Sc<sub>3</sub>RuSi<sub>3</sub> in C2/m by DFT-r2SCAN → per-atom electron population of the occupied Sc(3d) states 1.9, occupied Sc 3d band centre relative to E<sub>F</sub> -1.82 eV, per-atom electron population of the occupied Ru(4d) states 7.6, occupied Ru 4d band centre relative to E<sub>F</sub> -2.70 eV, per-atom electron population of the occupied Si(3p) states 3.1, occupied Si 3p band centre relative to E<sub>F</sub> -3.18 eV